Calculated properties

1. rocksalt silver bromide, (111) in-plane biaxial strain of -1%: WC (remark: doubtful) hole mass (harmonic mean over directions) 0.487 m_e [measured: unstrained AgBr (Fm-3m): hole mass = 1.1 m_e]
2. SiGe3S8 in C2: GGA-PBEsol hole mass (harmonic mean over directions) 0.722 m_e
3. HfSi2O6 in C222, +3.6% shear strain between [100] and [010]: DFT-LDA (remark: doubtful) hole mass (harmonic mean over directions) 1.931 m_e
4. yttrium orthoaluminate (YAlO3) in R32, uniaxial [0001] strain of -3%: DFT-LDA (remark: doubtful) hole mass (harmonic mean over directions) 1.729 m_e
5. LaBiSc2O6 in R32: GGA-PBEsol hole mass (harmonic mean over directions) 3.083 m_e
6. hafnium oxide (HfO2), two-dimensional crystal: revPBE hole mass (harmonic mean over directions) 1.628 m_e
7. Ba2SrZr3O9 in P-3m1: GGA-PBE (remark: doubtful) hole mass (harmonic mean over directions) 1.250 m_e
8. hexagonal lanthanum oxysulfide in P-3m1: GGA-PBE hole mass (harmonic mean over directions) 1.656 m_e
9. Hf3ZrS8 in Pmm2: revPBE hole mass (harmonic mean over directions) 0.369 m_e
10. CdSnO2 in P4/nmm, under 2 GPa pressure: GLLB-SC hole mass (harmonic mean over directions) 0.819 m_e
11. Ga3AsP2O12 in C2, +1.6% biaxial strain in the (001) plane: GGA-PBEsol (remark: doubtful) hole mass (harmonic mean over directions) 3.887 m_e
12. Ge3Si7 in Imm2, (001) in-plane biaxial strain of +1.6%: GFN1-xTB (tight binding) (remark: doubtful: the gap is so narrow that the bands may be inverted) hole mass (harmonic mean over directions) 0.257 m_e
13. ScZnAlO4 in R3m: GGA-PBEsol (remark: doubtful) hole mass (harmonic mean over directions) 1.758 m_e
14. lithium hexafluorozirconate (Li2ZrF6) in P-31m: GGA-PBEsol (remark: doubtful) hole mass (harmonic mean over directions) 2.186 m_e
15. B2NP in P-6m2, at 6 GPa: vdW-DF hole mass (harmonic mean over directions) 0.140 m_e
16. WMoO6 in P4cc, -0.75% uniaxial strain along [001]: AM05 (remark: doubtful) hole mass (harmonic mean over directions) 1.731 m_e
17. Mg3HgSTe3 in Pmm2, -1% uniaxial strain along [100]: LAK hole mass (harmonic mean over directions) 0.407 m_e
18. Li2CdTa2O7 in I4/mmm: GGA-PBEsol (remark: doubtful) hole mass (harmonic mean over directions) 1.928 m_e
19. Ti2N2O in Cmc21, (100) in-plane biaxial strain of -3%: rSCAN hole mass (harmonic mean over directions) 2.273 m_e, energy relative to the unstrained cell 9.472 meV/atom, mean in-plane stress, positive in tension -2.901 GPa
20. scandium niobate (ScNbO4) in Cmmm, shear strain of +2.25% between the [001] and [100] directions: GGA-PBEsol hole mass (harmonic mean over directions) 2.149 m_e, energy relative to the unstrained cell 2.246 meV/atom, shear stress 2.673 GPa
21. alpha-quartz silica: PBEsol+D3(BJ) (remark: doubtful) hole mass (harmonic mean over directions) 3.149 m_e
22. HfGeO4 in P-4m2: GGA-PBE (remark: doubtful) hole mass (harmonic mean over directions) 1.697 m_e
23. SrTiO3 in Imma, -2.4% biaxial strain in the (001) plane, other dimensions held: r²SCAN+rVV10 (remark: doubtful) hole mass (harmonic mean over directions) 1.454 m_e
24. HgMg3S2Se2 in Cmm2: LDA (VWN) (remark: doubtful) hole mass (harmonic mean over directions) 0.392 m_e